First-principles data

formula & case & method & remark & core-level Ga 2p binding-energy shift (relative to its element's mean in the defect-free film) [eV] \\
\hline
reduced-density amorphous InGaZnO4 (ρ = 5.24 g cm⁻³) & Ga atom (with a share of the trapped electrons; neighbours O at 1.85, 1.85 and 1.87 Å; nearest metal Zn at 2.55 Å; 1.63 Å from the defect) at an O vacancy (charge 0; the missing O was bonded to 1 Ga and 2 Zn; nearest metals Zn at 1.4 Å, Zn at 1.6 Å, Ga at 1.6 Å, Zn at 3.5 Å and Ga at 3.6 Å) & LAK ΔSCF on r2SCAN geometries & not checked against measurements; a learned potential made the glass & -0.62 \\
amorphous Ga2O3 (a-Ga2O3) & Ga atom (neighbours O at 1.90, 1.93, 1.99, 2.04, 2.07 and 2.20 Å; nearest metal Ga at 2.80 Å), undefected host, quenched structure no. 4 & r2SCAN ΔSCF & not checked against measurements; a learned potential made the glass & -0.10 \\
a-InGaZnO (In:Ga:Zn = 1:4:1) & Ga atom (with a share of the trapped electrons; neighbours O at 1.86, 1.89 and 1.97 Å; nearest metal In at 2.77 Å; 1.41 Å from the defect) at an O vacancy holding one H (charge -1; as H on metal; the missing O was bonded to 1 In and 2 Ga; nearest metals Ga at 1.4 Å, In at 1.9 Å, Ga at 2.1 Å, In at 3.4 Å and Ga at 3.5 Å) & r2SCAN ΔSCF & not checked against measurements; a learned potential made the glass; metals trap two of the electrons, and in HSE06 such forms are almost never as stable as charge +1; without the cell's charged background, about 0.2 eV higher per unit of positive charge & -0.79 \\